According to HSE06 on r2SCAN+rVV10 geometries, polar orthorhombic (Pca21) HfO2 with Y on 6.25% of the cation sites and compensating vacancies on 1.56% of the O sites ((111) film at +1% biaxial strain, one quasi-random Hf30Y2O63 cell, uniform polarization reversal with oxygen crossing the cation planes, through Pbcm) has a calculated band gap E$_g$ (at the transition state) of 4.9 eV.

At the r2SCAN+rVV10 level, P-AlSe/HfSe$_2$ with GaSe-type AlSe above HfSe$_2$, AbC AbbA stacking (sites labeled bottom to top, uppercase for anions and lowercase for cations, strained to the same lattice parameter) (remark: not checked against measurements) shows a calculated band gap E$_g$ of 0.9 eV.

According to DFT-LDA, La,Ta co-doped antipolar orthorhombic Pbca ZrO$_2$ with 6.25% La and 6.25% Ta on the cation sites (in-plane lattice fixed to the polar phase's (001) plane at +2% biaxial strain, most stable orientation of this phase, one Zr$_{28}$La$_2$Ta$_2$O$_{64}$ special quasirandom structure) (remark: not checked against measurements) has a calculated band gap E$_g$ (counting any defect levels) of 3.4 eV.

At the HSE06 on r2SCAN+rVV10 geometries level, wurtzite ZnO with Li on 4.17% of the cation sites and Sc on 4.17% of the cation sites (stress-free, one quasi-random Zn44Li2Sc2O48 cell, uniform polarization reversal through the layered hexagonal structure) shows a calculated band gap E$_g$ (at the transition state) of 2.8 eV.

At the HSE06 on r2SCAN+rVV10 geometries level, polar orthorhombic (Pca21) Hf0.5Zr0.5O2 with Y on 12.5% of the cation sites and compensating vacancies on 3.12% of the O sites ((001) film at +2% biaxial strain, one quasi-random Hf14Zr14Y4O62 cell, lowest unconstrained path found for polarization reversal in 32 formula units) shows a calculated band gap E$_g$ (at the transition state) of 5.5 eV.

At the HSE06 on r2SCAN+rVV10 geometries level, antipolar orthorhombic (Pbca) HfO2 with S on 1.56% of the anion sites (unstrained Hf$_{32}$O$_{63}$S supercell) (remark: not checked against measurements) shows a calculated band gap E$_g$ (counting any defect levels) of 4.9 eV.

According to optB86b-vdW, the HfSe$_2$(1L)/Al$_2$Se$_3$(1L) stack (polar Al$_2$Se$_3$, α-In$_2$Se$_3$ prototype) (1×1/1×1 stacking, polar layer strained to match, polarization pointing toward HfSe$_2$ on its tetrahedral side) (remark: not checked against measurements; rough, as the gap is nearly or fully closed) has a calculated band gap E$_g$ of 0.0 eV.

At the GGA-PBEsol level, layered hexagonal (held flat) ZnS with Cd on 33.3% of the cation sites (stress-free, one quasi-random Zn32Cd16S48 cell) (remark: the same calculation in HSE06 missed its lab check) shows a calculated band gap E$_g$ (counting any defect levels) of 1.4 eV.

According to HSE06 on r2SCAN+rVV10 geometries, a heterobilayer of ZrSSe over SnSe$_2$, stacked AbC AcB, with atomic planes S, Zr, Se from the bottom up in the upper layer (sites labeled bottom to top, uppercase for anions and lowercase for cations, strained to the same lattice parameter) (remark: not checked against measurements) has a calculated band gap E$_g$ of 1.4 eV.

At the DFT-LDA level, vacancy-compensated Lu-doped Pca2₁ HfO$_2$, Lu on 6.25% of cation sites and vacancies on 1.56% of O sites (in-plane lattice fixed to the polar phase's (111) plane at +2% biaxial strain, most stable orientation of this phase, one Hf$_{30}$Lu$_2$O$_{63}$ special quasirandom structure) (remark: not checked against measurements) shows a calculated band gap E$_g$ (counting any defect levels) of 3.5 eV.

At the one-shot HSE06 on r2SCAN+rVV10 orbitals and geometries level, a substrate-free Hf$_{0.5}$Zr$_{0.5}$O$_2$ film 3 cation layers thick, cut parallel to the (101) plane of the monoclinic P21/c crystal (Hf and Zr alternating from plane to plane, clean and uncapped) (remark: not checked against measurements; the film left that phase as it relaxed, and what it became depends on the search; the k-mesh can miss a band edge) shows a calculated band gap E$_g$ (counting any surface states) of 6.3 eV.

According to HSE06 on r2SCAN+rVV10 geometries, vacancy-compensated Er-doped Pca2₁ Hf$_{0.5}$Zr$_{0.5}$O$_2$, Er on 6.25% of cation sites and vacancies on 1.56% of O sites (film orientation (001), biaxial strain -2%, one Hf$_{15}$Zr$_{15}$Er$_2$O$_{63}$ SQS, switching path: uniform, via Pbcm, oxygen through the cation planes) (remark: 4f levels left out) has a calculated band gap E$_g$ (at the transition state) of 4.7 eV.